First-principles data

Formula; Symmetry; Case; Functional; Remark; Result; lab value
GaIn₂P₃; P3m1; Sn-for-In substitution (site 2 of 2), 1 in every 8 substituted; DFT (PBE); doubtful: it includes the strain energy of another functional's geometry; substitution energy E_sub 1.01 eV; -
L12 Pd3Fe; Pm-3m; (111) surface, 4.4 Å film; LDA (VWN); doubtful: it includes the strain energy of another functional's geometry; E_surf 1.93 J/m^2; -
GaAlTe2; P3m1; sheet, 1 layer; PBE+D3; -; formation energy -0.31 eV/atom; -
D024 Pd₃Hf; -; neutral Hf vacancy (site 1 of 2), cell size N_atoms = 32; r2SCAN meta-GGA; -; DOS within ~0.4 eV of E_F 0.401 states/eV per atom; -
monoclinic KO3Cl; P21/m; neutral Cl vacancy, 40-atom cell; r2SCAN meta-GGA; -; "cell spin magnetic moment 1 μ_B; highest spin magnetic moment among all atomic sites 0.299 μ_B"; -
Ba₃N; P3̄1m; neutral Ba vacancy, cell size N_atoms = 24; r2SCAN meta-GGA; -; DOS within ~0.4 eV of E_F 0.729 states/eV per atom; -
Ga₂AlIn₃N₆; P31m; -; DFT (PBE); -; directionally averaged hole effective mass (harmonic mean) 0.266 m0; -
Os; P63/mmc; Ag substituting for Os, under +1.5% of biaxial strain in the (0001) plane, 4.17% Ag; DFT (PBEsol); -; "a 2.771 angstrom; c 4.290 angstrom; mean distance between the dopant and its 12 nearest neighbours 2.760 angstrom; change in average atomic volume 0.294 %"; -
lautite (CuAsS); Pnma; (010) surface, 5.6 Å thick film; DFT (PBEsol); -; ionization energy 4.96 eV; -
(101̄0) wurtzite ZnSe surface; -; 3.5 Å thick film; HSE06@PBE; -; theoretical direct gap E_g,dir 3.192 eV; bulk ZnSe (wurtzite, P63mc): band gap = 2.8 eV (0 K, direct)
FePTe3; R-3; -; HSE06 hybrid DFT; -; theoretical bandgap 0.00 eV; -
NaHF₂; I4/mcm; neutral H self-interstitial, 32-atom cell, μ_i = μ_i(pure element); RPBE; doubtful: it includes the strain energy of another functional's geometry; ΔE_f 5.52 eV; -